First-principles data

Compound, Symmetry, Case, experiment, Method, Remark, Result
CSi4, No. 44, "Ga_Si (site 2 of 5), sublattice concentration 1/40", -, DFT (LDA), -, density of states within about 0.4 eV of the Fermi energy 0.096 states/eV per atom
CoHfMoTi, No. 216, "(110) slab, 4.4 Å thick", -, DFT-PBEsol, -, surface energy σ 2.25 J/m2
AlRu2Sc3, No. 123, "(101) slab, 6.1 Å thick", -, DFT-HSE06, -, work function φ 3.62 eV
InMg2Rh3, No. 123, "(110) slab, 8.9 Å thick", -, DFT-HSE06, -, work function φ 4.36 eV
BInN2, No. 122, "(110) slab, 6.3 Å thick", -, DFT-HSE06, -, nearest-neighbor distance averaged over all atoms 1.670 Å; distance between the top and bottom atomic planes of the slab 5.341 Å; minimum atomic pair distance r_min 1.458 Å
LiRuSiTa, No. 216, "(110) slab, 14.8 Å thick", -, SevenNet-0 (machine-learned potential), -, surface energy σ 1.04 J/m2
Fe4MoPt, No. 216, "Pb_Mo, sublattice concentration 1/4", -, AM05, doubtful: it includes the strain energy of another functional's geometry, substitution energy E_sub 2.30 eV
Cu2Pd3Sb, No. 10, -, -, DFT-r2SCAN, -, density of states within about 0.4 eV of the Fermi energy 0.340 states/eV per atom
F2IKO2, No. 29, "(100) slab, 12.4 Å thick", -, DFT-HSE06, -, electron affinity 1.28 eV
Pb4S3Se, No. 11, -, -, DFT-PBEsol, -, lowest zone-center optical phonon frequency (negative if imaginary) 29.32 1/cm
GeV7, No. 200, -, -, PBEsol+DMFT, -, largest long-lived d-shell local moment in the paramagnetic state 0.218 μ_B; largest instantaneous d-shell magnetic moment 1.902 μ_B
PtS, No. 84, "Ru_Pt (site 3 of 3), Ru doping level: 6.25%", undoped PtS (P42/mmc): band gap = 0.64 eV (thermal gap), DD-r²SCANH, -, computed maximum gap around the Fermi energy 0.651 eV; computed energy gap between occupied and unoccupied states 0.651 eV
Cr3Mn4, I4/mmm, -, -, SevenNet-l3i5 (machine-learned potential), -, lowest zone-center optical phonon frequency (negative if imaginary) 121.8 1/cm
GeMoSi3W, No. 123, "Va_Si⁰ (next to 1 Ge, 4 Mo, 4 Si and 1 W), 48 atoms per supercell", -, PBEsol+DMFT, -, largest long-lived d-shell local moment in the paramagnetic state 0.060 μ_B; largest instantaneous d-shell magnetic moment 1.717 μ_B
Cs2I6Th, No. 164, -, -, HISS+SOC, -, computed smallest direct gap 4.150 eV
Ag2SnSTe2, Cmc21, -, -, r²SCAN+D3(BJ), -, volume per atom 29.6 A^3/atom
Al4As2InP3, No. 44, -, -, DFT-PBEsol, -, volume per atom 22.3 A^3/atom
S8Sc6Zr, No. 225, "Va_S⁰ (5-fold site), 30 atoms per supercell", -, DFT (LDA), -, density of states within about 0.4 eV of the Fermi energy 0.496 states/eV per atom
FrH2Na, No. 129, -, -, HISS, -, computed smallest direct gap 4.056 eV
AgBO2, No. 15, "(001) slab, 5.7 Å thick", -, GW (G₀W₀@r²SCAN), -, computed VBM–CBM gap 5.56 eV
ZnN6, C2, "Mg substituting for Zn, 1 in 6", -, DFT-r2SCAN, -, "cell parameter a 11.18 Å; b 5.480 Å; c-axis lattice parameter 7.167 Å; doped-site bond distance d_avg, averaged over the 4 nearest neighbours 2.083 Å; volumetric strain based on volume per atom 0.043 %"
SnZnCrSe4, Imma, "In substituting for Sn, 1 in 4", -, DFT-r2SCAN, -, "cell parameter a 7.708 Å; b 7.695 Å; c-axis lattice parameter 10.95 Å; doped-site bond distance d_avg, averaged over the 6 nearest neighbours 2.722 Å; volumetric strain based on volume per atom -0.460 %"
BaO4SiSr, No. 11, "Va_Ba⁰, 28 atoms per supercell, pure elements as reference", -, DFT (LDA), doubtful: it includes the strain energy of another functional's geometry, defect formation enthalpy ΔHf 9.87 eV
InZnZr4, No. 12, "(110) slab, 7.2 Å thick", -, DFT-PBEsol, -, surface energy σ 1.65 J/m2
Mo2Sb3, No. 12, "(100) slab, 5.9 Å thick", -, DFT-PBEsol, -, work function φ 4.90 eV
AlCu, No. 11, "(010) slab, 11.9 Å thick", -, HSE12, -, density of states within about 0.2 eV of the Fermi energy 0.253 states/eV per atom
kotulskite (PdTe), P63/mmc, "(11-20) surface, 6.2 Å film", -, DFT-HSE06, doubtful: it includes the strain energy of another functional's geometry, surface energy σ 0.45 J/m2
Bi4Cu4Hf2O8SSe3, No. 38, -, -, DFT-PBEsol, doubtful: the cell and its end members may not have kept one structure, ΔE_mix vs. I4/mmm Cu2Bi2HfO4Se2 and I4/mmm Cu2Bi2HfO4S2 1.415 meV atom⁻¹
CoFe5Ni4, No. 123, -, -, MEAM (force field), -, elastic tensor component C44 84.15 GPa; Poisson's ratio (Voigt–Reuss–Hill average) 0.337; longitudinal wave velocity of the polycrystalline aggregate 5.783 km s⁻¹; transverse sound velocity vt of the polycrystalline aggregate 2.869 km s⁻¹; Debye temperature (elastic) 424.9 K
Ru6TaTi5, No. 71, "Ta_Ru⁰ (next to 2 Ta and 6 Ti), 24 atoms per supercell", -, DFT (LDA), "doubtful: the average over energy may be far from the value at the Fermi level itself, and can even change the other way", density of states within about 0.4 eV of the Fermi energy 0.386 states/eV per atom
KHBr2, P63/mmc, -, -, DFT-HSE06, -, E_f -1.12 eV per atom
FeLaSn3, No. 107, "Ni_Fe, sublattice concentration 1/5", -, DFT-HSE06, -, substitution energy E_sub -2.52 eV